cleavage of free CrO2(NH2)2⁺ into CrO2(NH2) and NH2 with the charge remaining on CrO2(NH2)
functional: ωB97M-V//ωB97X-D3(BJ)
remark: not checked against measurements; the double hybrid and the other functionals disagree; spin-contaminated
dissociation energy at 0 K: 3.04 eV

Cu2O(100) model of the Cu native oxide, with 5.6 bridging OH sites per nm², tetrakis(dimethylamido)hafnium adsorbed on a full inhibitor layer of bis(dimethylamino)dimethylsilane (bound by SiMe2(NMe2)2 + H* → SiC4H12N* + C2H7N; 1.4 per nm²), 1.43 nm² supercell
functional: transition-state theory on rev-vdW-DF2//r2SCAN+rVV10
remark: not checked against measurements; with estimated vibrations
Arrhenius activation energy of molecular desorption (250 °C): 0.63 eV
log10 of the rate constant of molecular desorption in s⁻¹ (150 °C): 11.6
log10 of the rate constant of molecular desorption in s⁻¹ (250 °C): 13.0